DFT results

1. near-interfacial N_i defect in a SiO<sub>2</sub>/Si<sub>3</sub>N<sub>4</sub> stack, 1.1 Å into amorphous SiO<sub>2</sub> from interface 2, bonded to 1 N + 1 Si at charge +1 and to 3 Si at charge -3: HISS (remark: one site in one model; includes a wider rearrangement of the stack; the defect moves or rebonds away from this site; not converged with the cell's size; an unsure charge correction; the same calculation in HSE06 missed its lab check) (-1/-3) charge transition level above the a-Si<sub>3</sub>N<sub>4</sub> VBM 3.28 eV
2. an N vacancy near the interface of amorphous Al2O3 on amorphous Si3N4, 1.8 Å into the amorphous Si3N4 from interface 2, at a site bonded to 3 Si: HISS (remark: one site in one model; the same calculation in HSE06 missed its lab check) (+3/+1) charge transition level above the a-Si<sub>3</sub>N<sub>4</sub> VBM 1.42 eV, (+1/0) charge transition level above the a-Si<sub>3</sub>N<sub>4</sub> VBM 3.31 eV, (0/-1) charge transition level above the a-Si<sub>3</sub>N<sub>4</sub> VBM 3.47 eV
3. a Si vacancy near the interface of Si3N4 on Si(001), 5.4 Å into the Si from interface 1, at a site bonded to 4 Si: HSE06 (remark: one site in one model; this method missed its lab check) (-1/-2) charge transition level above the a-Si<sub>3</sub>N<sub>4</sub> VBM 2.67 eV, CTL (-1/-2) depth below the a-Si<sub>3</sub>N<sub>4</sub> CBM 1.78 eV
4. interstitial hydrogen close to the interface between Si<sub>3</sub>N<sub>4</sub> and GaN(1-100), d = 4.6 Å from interface 2 into a-Si<sub>3</sub>N<sub>4</sub>, bonding: 1 N (q = +1), 1 Si (q = -1): HSE06 (remark: one site in one model; one charge is only metastable; this method missed its lab check) (+1/-1) charge transition level above the a-Si<sub>3</sub>N<sub>4</sub> VBM 2.92 eV, CTL (+1/-1) depth below the a-Si<sub>3</sub>N<sub>4</sub> CBM 1.52 eV